r2SCAN meta-GGA predicts that Ag2YLa [No. 225] has a lattice constant a of 7.454 Å. r2SCAN+D3(BJ) predicts that a tin-on-tellurium substitution (SnTe) (site 1 of 3) in monoclinic TaTe2 [No. 12] (doped with 5.56% tin) has a lattice constant a of 14.73 Å, a lattice constant b of 3.644 Å, a lattice constant c of 9.387 Å, a mean distance from the doped site to its 3 nearest neighbours of 2.889 Å and a change in volume per atom of -1.468 %. r2SCAN meta-GGA gives a titanium-on-bismuth substitution (TiBi) in BiAgSTe [No. 129] (1-in-8 replacement) a lattice constant a of 4.553 Å, a lattice constant c of 9.773 Å, a mean distance from the doped site to its 4 nearest neighbours of 2.471 Å and a change in volume per atom of -2.036 %. r2SCAN meta-GGA predicts that a phosphorus-on-zinc substitution (PZn) in stannite-type ZnCu2GeSe4 (1-in-4 replacement) has a lattice constant a of 5.633 Å, a lattice constant c of 11.16 Å, a mean distance from the doped site to its 4 nearest neighbours of 2.562 Å and a change in volume per atom of 1.637 %. r2SCAN meta-GGA predicts that Zn3Ir4Si [No. 139] has a lattice constant a of 4.205 Å and a lattice constant c of 12.01 Å. r2SCAN meta-GGA gives Al4Ir3Ru3Ti2 [No. 44] a lattice constant a of 4.243 Å, a lattice constant b of 4.267 Å and a lattice constant c of 18.18 Å. DFT (PBEsol) gives Sn5PbSe6 [No. 12] a lattice constant a of 7.319 Å, a lattice constant b of 12.67 Å, a lattice constant c of 7.319 Å, a density of 6.616 g/cm³, a mean distance to the nearest neighbour of 2.964 Å and a β of the conventional cell of 109.5 °. r2SCAN meta-GGA gives a tungsten-on-indium substitution (WIn) in phi-In2Ag [No. 140] (1-in-16 replacement) a lattice constant a of 6.882 Å, a lattice constant c of 5.613 Å, a mean distance from the doped site to its 15 nearest neighbours of 3.289 Å and a change in volume per atom of -1.626 %. r2SCAN meta-GGA predicts that KH4F5 [No. 15] has a lattice constant a of 8.809 Å, a lattice constant b of 12.80 Å and a lattice constant c of 6.229 Å. r2SCAN meta-GGA gives Ga substituting for Al (site 1 of 4) in Sr3CaAl8 [P3m1] (1 in 24) a lattice constant a of 5.812 Å, a lattice constant c of 9.440 Å, a mean distance from the doped site to its 6 nearest neighbours of 2.959 Å and a change in volume per atom of -0.131 %. r2SCAN meta-GGA gives a strontium-on-calcium substitution (SrCa) in cubic CaSiO3 perovskite (1-in-8 replacement) a lattice constant a of 3.582 Å, a mean distance from the doped site to its 12 nearest neighbours of 2.561 Å and a change in volume per atom of 0.944 %. r2SCAN meta-GGA gives Ga3Y [No. 166] a lattice constant a of 6.246 Å and a lattice constant c of 20.36 Å.